Computed values

Compound, Space group, Case, Functional, Minimum optical phonon frequency ω_min at the Γ point (imaginary modes negative) [1/cm]
t-zirconium oxide, -, -1.2% uniaxial strain along [001], RPBE, 53.54
PdCo5Al6, C2/m, -, MACE-MPA-0 (machine-learned potential), 118.8
ordered Si0.25Ge0.75, P-4m2, -, GFN1-xTB (tight binding), 71.25
AlN, Fm-3m, +2% uniaxial strain along [111], DFT-PBEsol, 439.2
LiLaIn6, P4/mmm, +2% uniaxial strain along [110], DFT-PBEsol, 49.07
CdPb4Se5, I-4m2, -, PET-OMAD-S (machine-learned potential), -38.21
ordered Sn0.5Ge0.25Si0.25, P3m1, -, PET-OMat-S (machine-learned potential), 42.13
beta-lithium aluminide, Fd-3m, +1.5% biaxial strain in the (001) plane, SevenNet-l3i5 (machine-learned potential), 220.9